Formula & Symmetry & System & Functional & ⁶⁹Ga nuclear quadrupole coupling eQV_zz/h [MHz] & Asymmetry of the EFG tensor & Atomic spin population (Voronoi partitioning) [electrons] & d-projected spin magnetization within the atom's PAW sphere [electrons] \\
\hline
wurtzite gallium mononitride & P63mc & point defect Co_Ga, charge -1, spin 3/2, about C3v symmetry, nucleus: Ga with 4 N at 1.91 to 1.96 Å, 3.18 Å from the atom with the most spin, mean of 6 alike & HSE & -13.1 & 0.16 & 0.004 & 0.002 \\